Calculated properties

Bi₂Zr₂O₇ (P2₁, no. 4) was studied in r²SCAN, where its electrons per atom (filled shells, Bi 6s) equals 1.8, its band centre from the valence band top (filled shells, Bi 6s) equals -7.95 eV, its electrons per atom (filled shells, Bi 6p) equals 1.3, its band centre from the valence band top (filled shells, Bi 6p) equals -3.51 eV, its electrons per atom (filled shells, Zr 4d) equals 1.7 and its band centre from the valence band top (filled shells, Zr 4d) equals -3.24 eV.

Within r²SCAN+rVV10, half-Heusler GdPtBi is found to have an electrons per atom (filled shells, Bi 6s) of 1.7, a band centre from the Fermi level (filled shells, Bi 6s) of -11.65 eV, an electrons per atom (filled shells, Bi 6p) of 3.5 and a band centre from the Fermi level (filled shells, Bi 6p) of -3.27 eV.

Within r²SCAN+rVV10, NH₄AlI₄ (I4₁/a, no. 88) is found to have an electrons per atom (filled shells, I 5p) of 5.4 and a band centre from the valence band top (filled shells, I 5p) of -1.37 eV.

Within r²SCAN+rVV10, Hg(PF₆)Br (P1, no. 1) is found to have an electrons per atom (filled shells, Hg 5d) of 9.9, a band centre from the valence band top (filled shells, Hg 5d) of -4.92 eV, an electrons per atom (filled shells, P 3p) of 0.8, a band centre from the valence band top (filled shells, P 3p) of -6.84 eV, an electrons per atom (filled shells, Br 4p) of 5.3 and a band centre from the valence band top (filled shells, Br 4p) of -0.99 eV.

Cu₂GeSiAs₄ (I4̄, no. 82) was studied in r²SCAN, where its electrons per atom (filled shells, As 4s) equals 1.7, its band centre from the Fermi level (filled shells, As 4s) equals -11.04 eV, its electrons per atom (filled shells, As 4p) equals 3.7 and its band centre from the Fermi level (filled shells, As 4p) equals -3.24 eV.

Mg₂NbGa₄ (I4/mmm, no. 139) was studied in r²SCAN, where its electrons per atom (filled shells, Nb 4d) equals 4.8, its band centre from the Fermi level (filled shells, Nb 4d) equals -2.49 eV, its electrons per atom (filled shells, Ga 4s) equals 1.2, its band centre from the Fermi level (filled shells, Ga 4s) equals -6.81 eV, its electrons per atom (filled shells, Ga 4p) equals 2.4 and its band centre from the Fermi level (filled shells, Ga 4p) equals -3.46 eV.

Y₂RhIr₃Si₄ (P4̄m2, no. 115) was studied in r²SCAN, where its electrons per atom (filled shells, Y 4d) equals 2.1, its band centre from the Fermi level (filled shells, Y 4d) equals -2.93 eV, its electrons per atom (filled shells, Rh 4d) equals 8.4, its band centre from the Fermi level (filled shells, Rh 4d) equals -3.25 eV, its electrons per atom (filled shells, Ir 5d) equals 8.1 and its band centre from the Fermi level (filled shells, Ir 5d) equals -3.49 eV.

Au₂InAlTe₄ (I4̄, no. 82) was studied in r²SCAN+rVV10, where its electrons per atom (filled shells, Te 5s) equals 1.7, its band centre from the valence band top (filled shells, Te 5s) equals -11.88 eV, its electrons per atom (filled shells, Te 5p) equals 4.4 and its band centre from the valence band top (filled shells, Te 5p) equals -3.36 eV.

C₁₆H₂₂Fe₃N₂O₂₀P₄ (P1̄, no. 2) was studied in r²SCAN+rVV10, where its electrons per atom (filled shells, C 2p) equals 2.4, its band centre from the Fermi level (filled shells, C 2p) equals -7.58 eV, its electrons per atom (filled shells, P 3p) equals 1.2, its band centre from the Fermi level (filled shells, P 3p) equals -8.26 eV, its electrons per atom (filled shells, O 2p) equals 4.8 and its band centre from the Fermi level (filled shells, O 2p) equals -6.42 eV.

LuAgSi (P6̄2m, no. 189) was studied in r²SCAN, where its electrons per atom (filled shells, Si 3p) equals 3.3 and its band centre from the Fermi level (filled shells, Si 3p) equals -2.90 eV.

Within r²SCAN, Cu₃OF₅ (P1̄, no. 2) is found to have an electrons per atom (filled shells, Cu 3d) of 9.0, a band centre from the valence band top (filled shells, Cu 3d) of -2.52 eV, an electrons per atom (filled shells, O 2p) of 5.0, a band centre from the valence band top (filled shells, O 2p) of -2.53 eV, an electrons per atom (filled shells, F 2p) of 5.7 and a band centre from the valence band top (filled shells, F 2p) of -4.55 eV.

Na₂ZnSn₂S₆ (Fdd2, no. 43) was studied in r²SCAN+rVV10, where its electrons per atom (filled shells, Zn 3d) equals 10, its band centre from the valence band top (filled shells, Zn 3d) equals -5.44 eV, its electrons per atom (filled shells, Sn 5s) equals 1.2, its band centre from the valence band top (filled shells, Sn 5s) equals -7.96 eV, its electrons per atom (filled shells, Sn 5p) equals 2.0 and its electrons per atom (filled shells, S 3p) equals 4.8.

Ti6V7 (R-3m) was studied in r²SCAN, where its electrons per atom (filled shells, Ti 3d) equals 2.9, its band centre from the Fermi level (filled shells, Ti 3d) equals -0.93 eV, its electrons per atom (filled shells, V 3d) equals 4.1 and its band centre from the Fermi level (filled shells, V 3d) equals -1.12 eV.

Within r²SCAN, Ca₂Au₂Hg₃ (Cmmm, no. 65) is found to have an electrons per atom (filled shells, Au 5d) of 9.8, a band centre from the Fermi level (filled shells, Au 5d) of -4.83 eV, an electrons per atom (filled shells, Hg 5d) of 10 and a band centre from the Fermi level (filled shells, Hg 5d) of -7.46 eV.

Within r²SCAN+rVV10, TlSb₃F₁₈ (P3̄, no. 147) is found to have an electrons per atom (filled shells, Sb 5p) of 0.8, a band centre from the valence band top (filled shells, Sb 5p) of -3.47 eV, an electrons per atom (filled shells, F 2p) of 5.6 and a band centre from the valence band top (filled shells, F 2p) of -1.54 eV.

Within r²SCAN+rVV10, Ca₆SbAs₃ (Cmc2₁, no. 36) is found to have an electrons per atom (filled shells, Sb 5s) of 1.8, a band centre from the valence band top (filled shells, Sb 5s) of -7.85 eV, an electrons per atom (filled shells, Sb 5p) of 4.9, a band centre from the valence band top (filled shells, Sb 5p) of -0.82 eV, an electrons per atom (filled shells, As 4s) of 1.8 and a band centre from the valence band top (filled shells, As 4s) of -9.69 eV.

Within r²SCAN, LaCeAg2O2Se2 (P4mm) is found to have an electrons per atom (filled shells, Ce 5d) of 1.2, a band centre from the valence band top (filled shells, Ce 5d) of -4.85 eV, an electrons per atom (filled shells, Ce 4f) of 1.2, a band centre from the valence band top (filled shells, Ce 4f) of -0.46 eV, an electrons per atom (filled shells, O 2p) of 4.7 and a band centre from the valence band top (filled shells, O 2p) of -4.59 eV.

Within r²SCAN+rVV10, CsLaMgTe3 (Cmcm) is found to have an electrons per atom (filled shells, Cs 5p) of 6.0, a band centre from the valence band top (filled shells, Cs 5p) of -8.05 eV, an electrons per atom (filled shells, La 5d) of 1.9, an electrons per atom (filled shells, La 4f) of 0.2, a band centre from the valence band top (filled shells, La 4f) of -0.70 eV and an electrons per atom (filled shells, Te 5s) of 1.8.

Within r²SCAN, EuGa₂ (Imma, no. 74) is found to have an electrons per atom (filled shells, Eu 5d) of 1.7, a band centre from the Fermi level (filled shells, Eu 5d) of -3.12 eV, an electrons per atom (filled shells, Eu 4f) of 6.8, a band centre from the Fermi level (filled shells, Eu 4f) of -0.48 eV, an electrons per atom (filled shells, Ga 4s) of 1.0 and a band centre from the Fermi level (filled shells, Ga 4s) of -6.71 eV.

Within r²SCAN, La₂Pd₂In (P4/mbm, no. 127) is found to have an electrons per atom (filled shells, In 5s) of 1.2, a band centre from the Fermi level (filled shells, In 5s) of -5.39 eV, an electrons per atom (filled shells, In 5p) of 2.0 and a band centre from the Fermi level (filled shells, In 5p) of -1.76 eV.

Y₃Cu₃Zn₈ (Immm, no. 71) was studied in r²SCAN, where its electrons per atom (filled shells, Y 4d) equals 2.7, its band centre from the Fermi level (filled shells, Y 4d) equals -2.21 eV, its electrons per atom (filled shells, Cu 3d) equals 9.8, its band centre from the Fermi level (filled shells, Cu 3d) equals -3.08 eV, its electrons per atom (filled shells, Zn 3d) equals 9.9 and its band centre from the Fermi level (filled shells, Zn 3d) equals -7.48 eV.

Within r²SCAN+rVV10, C₁₇H₁₁CoN₃O₄ (Pc, no. 7) is found to have an electrons per atom (filled shells, Co 3d) of 7.2, a band centre from the valence band top (filled shells, Co 3d) of -1.85 eV, an electrons per atom (filled shells, C 2p) of 2.5, a band centre from the valence band top (filled shells, C 2p) of -5.81 eV, an electrons per atom (filled shells, O 2p) of 4.7 and a band centre from the valence band top (filled shells, O 2p) of -4.08 eV.

Pd₄GaAl₃ (R3̄m, no. 166) was studied in r²SCAN, where its electrons per atom (filled shells, Pd 4d) equals 9.4, its band centre from the Fermi level (filled shells, Pd 4d) equals -4.06 eV, its electrons per atom (filled shells, Ga 4s) equals 1.0, its band centre from the Fermi level (filled shells, Ga 4s) equals -7.94 eV, its electrons per atom (filled shells, Ga 4p) equals 2.2 and its band centre from the Fermi level (filled shells, Ga 4p) equals -4.31 eV.

U2Ta6O19 (Cmcm) was studied in r²SCAN+U, where its electrons per atom (filled shells, U 6d) equals 1.3, its band centre from the valence band top (filled shells, U 6d) equals -5.16 eV, its electrons per atom (filled shells, U 5f) equals 2.7, its band centre from the valence band top (filled shells, U 5f) equals -1.06 eV, its electrons per atom (filled shells, Ta 5d) equals 2.3 and its band centre from the valence band top (filled shells, Ta 5d) equals -5.88 eV.

Within r²SCAN+rVV10, RbTlGa₂I₄ (P2/m, no. 10) is found to have an electrons per atom (filled shells, Rb 4p) of 6.0, a band centre from the valence band top (filled shells, Rb 4p) of -10.65 eV, an electrons per atom (filled shells, Tl 6s) of 2.0, a band centre from the valence band top (filled shells, Tl 6s) of -4.60 eV, an electrons per atom (filled shells, Tl 6p) of 1.0 and an electrons per atom (filled shells, Ga 4s) of 2.0.

Within r²SCAN, Li₂ScInS₄ (P2/m, no. 10) is found to have an electrons per atom (filled shells, Sc 3d) of 1.6, an electrons per atom (filled shells, In 5s) of 0.9, a band centre from the valence band top (filled shells, In 5s) of -6.00 eV, an electrons per atom (filled shells, In 5p) of 1.6, an electrons per atom (filled shells, S 3p) of 4.9 and a band centre from the valence band top (filled shells, S 3p) of -1.85 eV.

Y₆Co₂Te (Immm, no. 71) was studied in r²SCAN, where its electrons per atom (filled shells, Te 5p) equals 4.4 and its band centre from the Fermi level (filled shells, Te 5p) equals -4.68 eV.

LaIr2GeP (P4/nmm) was studied in r²SCAN, where its electrons per atom (filled shells, La 5d) equals 2.3, its band centre from the Fermi level (filled shells, La 5d) equals -3.20 eV, its electrons per atom (filled shells, La 4f) equals 0.2, its band centre from the Fermi level (filled shells, La 4f) equals -2.23 eV, its electrons per atom (filled shells, Ir 5d) equals 7.9 and its band centre from the Fermi level (filled shells, Ir 5d) equals -3.39 eV.

Within r²SCAN, Zr12TaIn3 (P4/mmm) is found to have an electrons per atom (filled shells, Zr 4d) of 3.1, a band centre from the Fermi level (filled shells, Zr 4d) of -1.48 eV, an electrons per atom (filled shells, Ta 5d) of 3.9, a band centre from the Fermi level (filled shells, Ta 5d) of -1.63 eV, an electrons per atom (filled shells, In 5s) of 1.1 and a band centre from the Fermi level (filled shells, In 5s) of -6.28 eV.

Within r²SCAN, L21 Au₂HfIn is found to have an electrons per atom (filled shells, Au 5d) of 9.5, a band centre from the Fermi level (filled shells, Au 5d) of -5.67 eV, an electrons per atom (filled shells, Hf 5d) of 3.1, a band centre from the Fermi level (filled shells, Hf 5d) of -3.30 eV, an electrons per atom (filled shells, In 5s) of 1.2 and a band centre from the Fermi level (filled shells, In 5s) of -7.01 eV.

Mg₃Pt₂Ag (Cmmm, no. 65) was studied in r²SCAN, where its electrons per atom (filled shells, Pt 5d) equals 9.4, its band centre from the Fermi level (filled shells, Pt 5d) equals -3.34 eV, its electrons per atom (filled shells, Ag 4d) equals 9.9 and its band centre from the Fermi level (filled shells, Ag 4d) equals -5.55 eV.

Y5Co2Sn (I4/mcm) was studied in r²SCAN, where its electrons per atom (filled shells, Sn 5p) equals 3.3 and its band centre from the Fermi level (filled shells, Sn 5p) equals -2.17 eV.